Calculated properties

| Formula | Space group | System | Functional | Remark | Surface energy [J/m2] |
|---|---|---|---|---|---|
| BaCu2S2 | Pnma | (210) surface | DFT-r2SCAN | - | 0.52 |
| orthorhombic RhPdB | Fdd2 | (111)-oriented surface | DFT-r2SCAN | - | 1.88 |
| monoclinic MnAu3Al | P21/m | (010)-oriented surface | DFT-r2SCAN | - | 0.92 |
| orthorhombic Ba2Cd3Bi4 | Cmce | (100)-oriented surface | DFT-r2SCAN | perhaps lowered by a distortion | 0.39 |